Simulation summary

1. GeS2 in non-crystalline form, reaction Ge-S + HF → Ge-F + H-S of one molecule with one Ge-S bond, for cleavage of one 2.25 Å bond selected for a low transition-state energy, where the attacked Ge has 4 S neighbors and the departing S has 2 Ge neighbors, with an Ge–S–Ge angle of 104°: r2SCAN+rVV10 (remark: barely checked against measurements; a learned potential made the glass; other bonds change too; probably about 0.2 eV too low, to judge by coupled cluster on molecules; the highest of 2 saddles; includes a lasting rearrangement of the glass; a higher saddle may lie on the way) TS energy (relative to the isolated molecule and bare glass) 0.00 eV
2. Ir4 cluster adsorbed on the bare TiN(111) surface with Ti termination, most stable of the structures adsorbed flat: DFT (PBEsol) (remark: includes a change of the slab's own moment; the slab's magnetism may be an artefact) minimum Ir–Ir distance within the cluster 2.84 angstrom, closest contact with a surface Ti atom 2.36 angstrom, Q_Bader of the cluster -4.17 e, cluster net spin magnetic moment from Hirshfeld analysis 0.0 Bohr magnetons, cluster adhesion energy referenced to the unrelaxed gas-phase cluster in its supported shape (positive means bound) 27.09 eV
3. ordinary-density a-SiO2 from a bond-switching model, with one extra Cu atom, q = +2 e, Fermi level in mid-gap, arithmetic mean over the global-minimum sites of the cells: r2SCAN meta-GGA (remark: not checked against measurements; the glass is a bond-switching model) heat of solution relative to bulk Cu 4.86 eV, E_sol vs. isolated Cu atom 0.96 eV
4. wurtzite Al0.75Sc0.25N with Gd on 4.17% of the cation sites, stress-free, one quasi-random Al34Sc12Gd2N48 cell: DFT-LDA (remark: the same calculation in r2SCAN+rVV10 missed its lab check) ε_∞ perpendicular to c 5.34, ion-clamped dielectric constant parallel to c 5.55
5. gaseous SnF(NH2)3, name: triamidofluorotin: ωB97M-V//ωB97X-D3(BJ) proportion of N 2p character in the vertically ionised molecular orbital 90 %, root-mean-square orbital radius r_rms of the electron removed by vertical ionization 1.3 angstrom
6. reaction Zr(N(CH3)2)2(Cp)* → Zr(N(CH3)2)2* + (Cp)* on Si-terminated ZrSi2(021) (axes c < a < b): rev-vdW-DF2 (remark: this method missed its lab check; the saddle has no imaginary mode on a rigid slab; the barrier may be far too high, as the path may not begin at the reactant's lowest pose; DFT didn't follow the whole path) intrinsic activation energy of the surface step, from the adsorbed reactant 1.83 eV
7. single gas-phase pair of neutral Be and Al atoms, energies in the center-of-mass system, collision at zero impact parameter, lowest state found: scalar-relativistic CCSD(T) (remark: not checked against measurements) distance of closest approach r_0 at E = 1 eV 1.836 angstrom, distance of closest approach r_0 at E = 3 eV 1.594 angstrom, distance of closest approach r_0 at E = 10 eV 1.266 angstrom, distance of closest approach r_0 at E = 30 eV 0.912 angstrom, distance of closest approach r_0 at E = 100 eV 0.615 angstrom, distance of closest approach r_0 at E = 300 eV 0.4157 angstrom
8. amorphous oxide of Ga and Zn in the atomic ratio 1:1, Ga atom (bonded to 4 O; 3.06 Å from the defect) at an O vacancy (charge +2; the missing O was bonded to 2 Ga and 2 Zn; nearest metals Ga at 2.5 Å, Zn at 2.6 Å, Zn at 3.0 Å, Ga at 3.1 Å and Zn at 3.1 Å): r2SCAN meta-GGA (remark: not checked against measurements; a learned potential made the glass; without the cell's charged background, about 0.2 eV higher per unit of positive charge; with the core hole its sign may differ) Ga 1s BE shift (initial state only) vs. mean Ga BE of the defect-free film 0.25 eV, initial-state chemical shift of the Ga 1s XPS binding energy from the same atom's defect-free value 0.23 eV